Crystal & Symmetry & Functional & Result \\
\hline
InCu$_2$W & P4/mmm, #123 & PET-MAD-S 1.6 (machine-learned potential) & lowest zone-center optical phonon frequency (negative if imaginary) 76.40 cm⁻¹ \\
β-CuCNS & R3m, #160 & PBEsol & lowest zone-center optical phonon frequency (negative if imaginary) 129.3 cm⁻¹; direction-averaged lattice contribution to the thermal conductivity at 300 K 4.521 W/mK; in-plane (⊥ c) lattice thermal conductivity at 300 K 3.386 W/mK; lattice thermal conductivity in the c direction at 300 K 6.788 W/mK; average κ$_L$ at 300 K (isotopically pure) 4.538 W/mK \\
HfCaNa$_2$Te$_4$ & P2/m, #10 & PET-OMAD-S (machine-learned potential) & lowest zone-center optical phonon frequency (negative if imaginary) 47.29 cm⁻¹ \\
AlGa2Ge & P4/mmm & HSE06 & lowest zone-center optical phonon frequency (negative if imaginary) -32.50 cm⁻¹ \\